Computed values

| Crystal | Space group | Method | Result |
|---|---|---|---|
| Y12MgCo6 | Im-3 | DFT-r2SCAN | average volume of yttrium atoms by Bader partitioning 21.3 Å^3; average volume of magnesium atoms by Bader partitioning 40.6 Å^3; average volume of cobalt atoms by Bader partitioning 26.7 Å^3 |
| double perovskite Sr2InReO6 | - | DFT-r2SCAN | average volume of strontium atoms by Bader partitioning 16.0 Å^3; average volume of indium atoms by Bader partitioning 11.1 Å^3; average volume of rhenium atoms by Bader partitioning 10.2 Å^3; average volume of oxygen atoms by Bader partitioning 13.1 Å^3 |
| MgSn4Te5 | R-3m, No. 166 | r2SCAN+rVV10 | average volume of magnesium atoms by Bader partitioning 7.4 Å^3; average volume of tin atoms by Bader partitioning 25.5 Å^3; average volume of tellurium atoms by Bader partitioning 39.5 Å^3 |
| Nd5Ni6In11 | Cmmm, No. 65 | DFT-r2SCAN | average volume of neodymium atoms by Bader partitioning 21.1 Å^3; average volume of nickel atoms by Bader partitioning 17.2 Å^3; average volume of indium atoms by Bader partitioning 23.5 Å^3 |
| Y3Ni7Pd2 | R-3m, No. 166 | DFT-r2SCAN | average volume of yttrium atoms by Bader partitioning 14.4 Å^3; average volume of nickel atoms by Bader partitioning 14.5 Å^3; average volume of palladium atoms by Bader partitioning 17.5 Å^3 |
| SrLaPd2 | P21/m, No. 11 | DFT-r2SCAN | average volume of strontium atoms by Bader partitioning 21.0 Å^3; average volume of lanthanum atoms by Bader partitioning 23.6 Å^3; average volume of palladium atoms by Bader partitioning 30.9 Å^3 |
| K4Ce3HfSe8 | R-3m, No. 166 | r2SCAN+rVV10 | average volume of potassium atoms by Bader partitioning 21.5 Å^3; average volume of cerium atoms by Bader partitioning 21.7 Å^3; average volume of hafnium atoms by Bader partitioning 14.7 Å^3; average volume of selenium atoms by Bader partitioning 38.3 Å^3 |
| LiY6Al5 | Cmmm | DFT-r2SCAN | average volume of lithium atoms by Bader partitioning 3.9 Å^3; average volume of yttrium atoms by Bader partitioning 18.8 Å^3; average volume of aluminum atoms by Bader partitioning 33.5 Å^3 |